[HSE03] Ta13W3 (Amm2), neutral H in an interstitial position (H_i), 32 atoms per supercell: DOS within ~0.4 eV of E_F = 0.934 states/eV per atom
[GFN1-xTB (tight binding)] Si5C7 (Pmm2), P substituting for Si (site 4 of 5), 1 in 20: DOS within ~0.4 eV of E_F = 0.115 states/eV per atom
[DFT (PBEsol)] CuAl7 (Fm-3m), Ag substituting for Cu, 25% Ag (remark: doubtful: the k-mesh, or the interpolation on it, may be too coarse): DOS within ~0.4 eV of E_F = 0.365 states/eV per atom
[DFT (PBEsol)] N5TaW4 (Cm), Mo at the W position (Mo_W) (site 1 of 2), 1/12 substitution: DOS within ~0.4 eV of E_F = 0.450 states/eV per atom
[rev-vdW-DF2] L10 IrNb, Rh at the Nb position (Rh_Nb), doped with 6.25% rhodium: DOS within ~0.4 eV of E_F = 0.764 states/eV per atom
[hybrid DFT (HSE06)] LaGaAl (P63/mmc), Ge substituting for Al, 1 in 8: DOS within ~0.4 eV of E_F = 0.413 states/eV per atom
[rev-vdW-DF2] TaNbC2 (R-3m): DOS within ~0.4 eV of E_F = 0.349 states/eV per atom
[r2SCAN+D3(BJ)] Pt3Se8Ti (P-3m1), neutral Ti-on-Pt antisite (Ti_Pt) (site 2 of 2), 36 atoms per supercell: DOS within ~0.4 eV of E_F = 0.284 states/eV per atom
[DFT (PBEsol)] CsCl-type CoSi (Pm-3m), V substituting for Co, 1 in 16: DOS within ~0.4 eV of E_F = 0.639 states/eV per atom, near-E_F spin polarization = -24.12 %, total spin magnetic moment of the cell = 6.778 μB, maximum site-projected spin moment = 0.786 μB
[DFT (PBEsol)] Hf4NbCN4 (Cm): DOS within ~0.4 eV of E_F = 0.320 states/eV per atom
[DFT (r2SCAN)] Ba2Nb5O9 (P4/mmm): DOS within ~0.4 eV of E_F = 0.168 states/eV per atom
[hybrid DFT (HSE06)] Ba2Au (I41/amd), Zn substituting for Au, 1 in 8: DOS within ~0.4 eV of E_F = 0.758 states/eV per atom